First-principles data

We ran ωB97M-V//ωB97X-D3(BJ) on gas-phase dissociative attachment (e + HfF<sub>4</sub>(CO) → CO + HfF<sub>4</sub>⁻) (remark: not checked against measurements) and found that its thermochemical threshold at 0 K is -0.08 eV.

When H2 adsorbed on a full inhibitor layer of butylphosphonic acid (bound by BuPO3H2 + OH* → PC4H10O3* + H2O; 3.4 per nm²) on non-crystalline SiO<sub>2</sub> with 4.1 surface OH groups per square nanometer (1.45 nm² surface unit cell) is calculated with transition-state theory on ωB97M-V//r²SCAN+rVV10 (remark: r2SCAN+rVV10 missed its lab check on layers' densities and losses; one patch of a glass that a learned potential made; the slab has a lower form), the log10 of the molecular desorption rate constant in s⁻¹ at 150 °C is 12.6, the log10 of the molecular desorption rate constant in s⁻¹ at 250 °C is 12.8, the log10 of the molecular desorption rate constant in s⁻¹ at 350 °C is 12.8 and the log10 of the molecular desorption rate constant in s⁻¹ at 450 °C is 12.9.

When RuO<sub>2</sub>(a) → RuO(a) + O(a) on the Ru(0001) surface with a preadsorbed oxygen density of 3.9 atoms/nm² (1.02 nm² surface supercell) is calculated with rev-vdW-DF2 (remark: this method missed its lab check on clean surfaces' barriers; the layer rearranges into a higher form than its reference, and a lower one may exist; any barrier to entering the layer is left out), the apparent activation energy relative to the gas-phase reactant is -3.85 eV.

We ran one-shot HSE06 on r²SCAN+rVV10 orbitals and geometries on an unsupported 8-cation-layer (110) slab cleaved from ferroelectric o-Hf<sub>0.5</sub>Zr<sub>0.5</sub>O<sub>2</sub> (Pca21) (P ∥ c, alternating Hf/Zr planes, 3 NH<sub>3</sub>(ads)/37 Å² on each face) (remark: not checked against measurements; some molecules are loosely bound and turn easily; sensitive to the arrangement of H) and found that its Δ(E<sub>vac</sub> − E<sub>VBM</sub>) relative to the bare film (bulk VBM, mean of the two faces) is -0.73 eV.

We ran HSE06//r²SCAN+rVV10 on Si(100)-(2×1):Cl (one Cl on each dimer atom) with 0.8 Cl per nm² replaced by F (surface unit cell of 1.18 nm²) (remark: r2SCAN+rVV10 missed its lab check on level shifts) and found that its vacuum-level shift ΔE<sub>vac</sub> from the unmodified surface, with the slab-interior potential as reference is 0.06 eV.

We ran r²SCAN+rVV10 on tetragonal (P42/nmc) ZrO2 with Nd on 6.25% of the cation sites and compensating vacancies on 1.56% of the O sites (clamped to the polar phase's (001) plane at +2% biaxial strain, in its own lowest orientation, one quasi-random Zr30Nd2O63 cell) (remark: not checked against measurements; the tetragonal cell is distorted, and is tetragonal only on average) and found that its minimum pseudocubic lattice parameter is 5.092 Å, its pseudocubic lattice parameter b<sub>pc</sub>, with a<sub>pc</sub> ≤ b<sub>pc</sub> ≤ c<sub>pc</sub> is 5.185 Å and its largest pseudocubic lattice parameter is 5.401 Å.

We ran r²SCAN+rVV10 on near-interface O vacancy in GeO<sub>2</sub>/Ge(001) (0.6 Å into the amorphous GeO2 from interface 1, total charge 0, reaction: Ge-Ge + H2 → Ge-H + H-Ge) (remark: one path at one site in one model; the bonds that change differ from those named; may include a change elsewhere in the stack; not checked against measurements) and found that its relative energy of the initial state (zero: separated neutral site and H<sub>2</sub> gas molecule) is 0.04 eV, its E<sub>TS</sub> relative to neutral site + H<sub>2</sub>(g) is 1.08 eV and its FS energy referenced to the separated reactants, neutral site and gas-phase H<sub>2</sub> is -0.66 eV.

We ran scalar-relativistic LDA on an isolated pair of neutral Au and Pb atoms (lowest electronic state found, classical scattering by the repulsive part of the potential, by centre-of-mass energy) (remark: not checked against measurements) and found that its σ<sub>m</sub> at 100 eV is 6.14 Å², its σ<sub>m</sub> at 300 eV is 4.13 Å², its σ<sub>m</sub> at 1000 eV is 2.44 Å² and its σ<sub>m</sub> at 3000 eV is 1.41 Å².

When the Cu(NH<sub>2</sub>)⁻ + F dissociation channel of isolated CuF(NH<sub>2</sub>)⁻ is calculated with ωB97M-V//ωB97X-D3(BJ) (remark: not checked against measurements; the double hybrid and the other functionals disagree), the dissociation energy at 0 K is 5.97 eV.

We ran harmonic transition-state theory on rev-vdW-DF2 on the dissociation of adsorbed SiH<sub>3</sub>SiHSiH<sub>3</sub> into adsorbed SiH<sub>3</sub>SiH and SiH<sub>3</sub> on Si-terminated ZrSi<sub>2</sub>(021) (lattice parameters c < a < b) (remark: this method missed its lab check on barriers; a bond is so stretched that an adsorbate may be little more than its pieces; an earlier saddle may be higher) and found that its log10(k<sub>rev</sub>/s⁻¹) at 300 °C, per site at unit coverages is 2.1.

When the gas-phase protolysis Pt(acac)2 + N2H4 → Pt(NH2NH)(acac) + Hacac (Hacac: acetylacetone (enol), acac: acetylacetonate) is calculated with transition-state theory with Eckart tunneling on PBE0-D3(BJ)//ωB97X-D3(BJ) (remark: the same calculation in ωB97M-V missed its lab check on rates), the log10 of the high-pressure-limit rate constant (cm³ molecule⁻¹ s⁻¹) at 100 °C is -24.4, the log10 of the high-pressure-limit rate constant (cm³ molecule⁻¹ s⁻¹) at 200 °C is -22.2, the log10 of the high-pressure-limit rate constant (cm³ molecule⁻¹ s⁻¹) at 300 °C is -20.7 and the log10 of the high-pressure-limit rate constant (cm³ molecule⁻¹ s⁻¹) at 400 °C is -19.7.

We ran r²SCAN on a Zn atom (bonded to 4 O; 1.68 Å from the defect) at an O vacancy (charge +2; the missing O was bonded to 3 In and 1 Zn; nearest metals Zn at 1.7 Å, In at 2.6 Å, In at 2.7 Å, In at 2.8 Å and Zn at 3.2 Å) in amorphous indium zinc oxide with an atomic In:Zn ratio of 1:3 (remark: such values missed their lab check; a learned potential made the glass; includes a lasting rearrangement of the glass) and found that its nuclear quadrupole coupling constant C_Q of ⁶⁷Zn is 25.9 MHz and its asymmetry η<sub>Q</sub> of the quadrupole coupling tensor is 0.21.

We ran r²SCAN on boron impurity at the CSL Σ3 (111)[1-10] symmetric tilt boundary in face-centred cubic iridium (A = 0.77 nm² per solute) (remark: not checked against measurements) and found that its E<sub>FS</sub>^seg (interstitial site in bulk Ir, solute unmoved by the cleavage, negative = binding) is -0.51 eV.

We ran r²SCAN ΔSCF on r²SCAN+rVV10 geometries on a Hf atom (in C12H30HfN3; bonded to 3 N and C, and to 2 O of the surface) of the adsorbed product of the step O-H* + Hf(NEt2)4 → O-Hf(NEt2)3* + HNEt2 on hydroxylated monoclinic HfO<sub>2</sub>(-111) surface (2.3 terminal OH/nm², 2.3 bridging OH/nm²) (surface coverage 0.76 nm⁻²) (remark: not checked against measurements; the product may have lower forms; less sure for a transition metal in a compound) and found that its core-level Hf 4f7/2 binding-energy shift (relative to Hf bonded to 4 N in gaseous Hf(NEt2)4) is 0.61 eV, its initial-state part of the Hf 4f7/2 shift (relative to Hf bonded to 4 N in gaseous Hf(NEt2)4) is 1.43 eV and its final-state (screening) part of the Hf 4f7/2 shift (relative to Hf bonded to 4 N in gaseous Hf(NEt2)4) is -0.82 eV.

When Br⁻ formation from gaseous SiBrI<sub>3</sub> by electron-induced ion-pair dissociation, leaving SiI<sub>3</sub>⁺ is calculated with CCSD(T)//ωB97X-D3(BJ) (remark: not checked against measurements), the thermochemical threshold at 0 K is 7.47 eV.

We ran rev-vdW-DF2 on an ordered monolayer of the thiol C18H38S (R-SH → RS* + ½ H2, R = octadecyl) on clean (100) facet of TiN (4.48 × 10¹⁴ molecules/cm², 2 per cell) (remark: this kind of calculation missed its lab check; such tilts were far too large) and found that its mean polar angle of the tail axes w.r.t. the surface normal is 40 °.